With RPBE//rev-vdW-DF2, we obtain for decomposition of surface-bound cyclo[C(C(C)(CH$_{2}$))CH(O)CHC(C)CHCH] to adsorbed cyclo[C(C(C)(CH$_{2}$))CH(O)CC(C)CHCH] and adsorbed H over Ru(0001) (remark: not checked against measurements) a reaction energy with each species adsorbed separately of 0.92 eV.
With rev-vdW-DF2//r2SCAN+rVV10, we obtain for the reaction O-H* + HfCp(NMe2)3 → O-Hf(C5H5)(NMe2)2* + HNMe2 (HfCp(NMe2)3 = (cyclopentadienyl)tris(dimethylamido)hafnium) on amorphous MoO$_{3}$ surface bearing 4.1 OH groups per square nanometer, a model of the native oxide on Mo metal (1.46 nm² surface unit cell) (remark: not checked against measurements; one patch of a glass that a learned potential made) a reaction energy with the products still adsorbed, referenced to the separated reactants of -2.27 eV, a reaction energy including product desorption, relative to the separated reactants of -1.62 eV and an E$_{des}$ of the gaseous product of 0.65 eV.
With ωB97M-V//r2SCAN+rVV10, we obtain for the reaction O-H* + Mo(NMe2)4 → O-Mo(NMe2)3* + HNMe2 (Mo(NMe2)4 = tetrakis(dimethylamido)molybdenum) on β-Si$_{3}$N$_{4}$(0001) with 6.0 OH/nm² and 6.0 NH/nm² (1.50 nm² surface unit cell) (remark: not checked against measurements; the slab has a lower form) a reaction energy including product desorption, relative to the separated reactants of -1.07 eV.
With rev-vdW-DF2, we obtain for the reaction HCO* → CH* + O* on Mo(110) (remark: not checked against measurements) a reaction energy with each species adsorbed separately of -1.84 eV.
Calculations on NH$_{2}$NH(a) → NH$_{2}$N(a) + H(a) on TiN(100)-N/Ti with rev-vdW-DF2 (remark: not checked against measurements) yield a reaction energy with each species adsorbed separately of 1.18 eV.
With optB88-vdW//r2SCAN+rVV10, we obtain for the reaction O-[C4H12NSi]* + MoOCl4 → O-MoOCl3* + [C4H12NSi]Cl at a full inhibitor layer of bis(dimethylamino)dimethylsilane (bound by SiMe2(NMe2)2 + H* → SiC4H12N* + C2H7N; 1.8 per nm²), less one molecule per cell, on a-Al$_{2}$O$_{3}$ with a surface OH coverage of 7.2 per nm² (1.11 nm² surface unit cell) (remark: not checked against measurements; one patch of a glass that a learned potential made; other bonds change too; the slab has a lower form) a reaction energy with the products still adsorbed, referenced to the separated reactants of -1.13 eV and a reaction energy including product desorption, relative to the separated reactants of -0.15 eV.
Calculations on RhCl(CO)(a) → Rh(CO)(a) + Cl(a) on RhAl(110)-Al/Rh with r2SCAN+rVV10//rev-vdW-DF2 (remark: this method puts whole depositions too far uphill) yield a reaction energy with each species adsorbed separately of 0.27 eV.
With rev-vdW-DF2, we obtain for the surface reaction W(CH$_{3}$)F$_{5}$(ads) + H(ads) → WF$_{5}$(ads) + CH$_{4}$(ads) on W(110) (remark: this method puts whole depositions too far uphill) a reaction energy with each species adsorbed separately of -0.72 eV.
Calculations on the conversion of the adsorbates Al(N(CH$_{3}$)$_{2}$)3 and CuI into the adsorbates Al(N(CH$_{3}$)$_{2}$)3I and Cu on θ-CuAl$_{2}$(001) terminated by aluminum with r2SCAN+rVV10//rev-vdW-DF2 (remark: this method puts whole depositions too far uphill; the surface itself rearranges) yield a reaction energy with each species adsorbed separately of -0.02 eV.
With r2SCAN+rVV10//rev-vdW-DF2, we obtain for the reaction AlHCl2* → AlHCl* + Cl* on Al/Ni-terminated NiAl(110) (remark: this method puts whole depositions too far uphill) a reaction energy with each species adsorbed separately of 0.39 eV.
With r2SCAN+rVV10, we obtain for the etch step *Al + *OH + HBr(g) → *Al-Br + H2O(g) (HBr turning OH into H2O) on AlN(10$\bar{1}$0) with each topmost Al capped by one OH and each topmost N by one H (0.93 nm² supercell) (remark: not checked against measurements; the surface is metastable, as it has a lower form) an energy of reaction for infinitely separated reactants and products of -0.16 eV, an energy of reaction from infinitely separated reactants to surface-bound products prior to desorption of -0.71 eV and a desorption energy E$_{des}$ of the volatile product of 0.54 eV.
With rev-vdW-DF2//r2SCAN+rVV10, we obtain for the reaction O-H* + MoCp2H2 → O-MoH(C5H5)2* + H2 (MoCp2H2 = bis(cyclopentadienyl)dihydridomolybdenum) on OH-terminated a-WO$_{3}$ (4.1 OH/nm²) as a model for tungsten native oxide (1.46 nm² surface unit cell) (remark: not checked against measurements; one patch of a glass that a learned potential made) a reaction energy including product desorption, relative to the separated reactants of -0.97 eV.
Calculations on the reaction Zr(N(CH3)2)* → Zr* + N(CH3)2* on Si-terminated ZrSi2(021) (axes c < a < b) with rev-vdW-DF2 (remark: this method puts whole depositions too far uphill) yield a reaction energy with each species adsorbed separately of 0.05 eV.
With HSE06-D3(BJ)//r2SCAN+rVV10 with a CCSD(T) cluster correction, we obtain for the reaction H(g) + H* → H2(g) (abstraction by a radical) at a surface Si atom on Si(001)-(2×1):H at an in-plane strain of −3.0% (surface cell area 2.22 nm²) (remark: not checked against measurements) an E$_{rxn}$ (separated products vs. separated reactants) of -1.09 eV, an E$_{rxn}$ with the gaseous product still adsorbed, relative to the separated reactants of -1.14 eV and a desorption energy of the gas-phase product of 0.05 eV.
With rev-vdW-DF2, we obtain for the reaction hfac* + O* → CF3C(O)CC(CF3)O* + OH* on Cu(111) (hfac: hexafluoroacetylacetonate) (remark: not checked against measurements) a reaction energy with each species adsorbed separately of -0.19 eV.
Calculations on the reaction CH3CCH* → CH2CCH* + H* on Rh(211) with r2SCAN+rVV10//rev-vdW-DF2 (remark: not checked against measurements; the slab's lower magnetic state isn't used) yield a reaction energy with each species adsorbed separately of -0.11 eV.
With rev-vdW-DF2, we obtain for SiClF_ads → SiCl_ads + F_ads on silicon-terminated Mo$_{5}$Si$_{3}$(110) (remark: not checked against measurements) a reaction energy with each species adsorbed separately of 0.39 eV.
Calculations on the reaction Ga(CH3)3(g) → Ga(CH3)2* + CH3* (dissociative adsorption; Ga(CH3)2 goes to the As atom and CH3 to the Al atom) at two bonded surface atoms (bare Al and bare As) on adsorbate-free AlAs(110) (surface cell area 1.36 nm²) with ωB97M-V//r2SCAN+rVV10 (remark: not checked against measurements) yield an overall reaction energy, from the separated reactants to the product of -1.76 eV.
Calculations on Al(Me-amd)Cl* → Al(Me-amd)* + Cl* on the Al/Ir-terminated IrAl(110) surface (Me-amd: N,N'-dimethylacetamidinate) with r2SCAN+rVV10//rev-vdW-DF2 (remark: this method puts whole depositions too far uphill) yield a reaction energy with each species adsorbed separately of 0.34 eV.
With r2SCAN+rVV10//rev-vdW-DF2, we obtain for CCNH(a) → CCN(a) + H(a) on NiSi(111)-Ni/Si (remark: not checked against measurements) a reaction energy with each species adsorbed separately of -0.18 eV.
With rev-vdW-DF2//r2SCAN+rVV10, we obtain for the reaction [C6H5N]H* + Hf(OtBu)4 → [C6H5N]Hf(OtBu)3* + tBuOH (Hf(OtBu)4 = tetrakis(tert-butoxo)hafnium) at a full inhibitor layer of aniline (bound by aniline + OH* → C6H6N* + H2O; 4.2 per nm²) on a-HfO$_{2}$ with a surface OH coverage of 6.7 per nm² (1.19 nm² surface unit cell) (remark: not checked against measurements; one patch of a glass that a learned potential made) a reaction energy including product desorption, relative to the separated reactants of 2.54 eV.
Calculations on the surface reaction CH$_{2}$C(ads) + O(ads) → CHC(ads) + OH(ads) on Ir(111) with RPBE//rev-vdW-DF2 (remark: not checked against measurements) yield a reaction energy with each species adsorbed separately of 0.95 eV.
Calculations on the reaction HBr* → Br* + H* on Si-terminated tetragonal WSi2(112) with RPBE//rev-vdW-DF2 (remark: not checked against measurements) yield a reaction energy with each species adsorbed separately of -1.88 eV.
With r2SCAN+rVV10//rev-vdW-DF2, we obtain for Nb(CH$_{3}$O)$_{3}$* → Nb(CH$_{3}$O)$_{2}$* + CH$_{3}$O* on Si-terminated NbSi$_{2}$(10$\bar{1}$2) (remark: this method puts whole depositions too far uphill) a reaction energy with each species adsorbed separately of -0.50 eV.